Task: estimate the DFT-HSE06 result for Cu₆NbO₈ [I422].
Answer: computed energy band gap 0.81 eV

Q: What does r2SCAN+rVV10 shifted to the HSE06 gap give for C11H8O3 [C2/c]?
A: The n_∞ is 1.73, the electronic contribution to the dielectric constant is 3.01, the refractive index n (λ = 589 nm) is 1.78, the static electronic birefringence is 0.128, the birefringence at a wavelength of 589 nm is 0.170 and the reciprocal dispersive power is 21.

Q: What does r2SCAN+rVV10 give for C₂H₂F₅N₃S [P2₁/c]?
A: The hull distance is 364 meV per atom, the atomisation energy per atom is 3.99 eV/atom and the ρ is 2.28 g/cc.

Task: estimate the r2SCAN+rVV10 result for NbTeSe₂ [P2/m].
Answer: formation energy per atom -0.65 eV/atom